First-principles data

| Formula | Symmetry | Functional | Average volume per atom [Å3/atom] |
|---|---|---|---|
| Ni2SnSb | P-6m2 | optB86b-vdW | 17.2 |